DFT results

beta-N₄Si₃, P-for-N substitution, N sublattice position coordinated by 3 Si atoms, mean separation 1.73 Å, total spin magnetization 1 μB (charge state +1), 0 μB (charge state 0), metastable state of the 0 defect
functional: HISS
remark: one charge is never the lowest (negative U); such barriers missed their lab check, and real ones can be far lower
ΔEb for hole capture, q = 0 (classical, from potential energy curves along the configuration coordinate): 1.10 eV
Marcus barrier for hole capture in charge state 0: 0.86 eV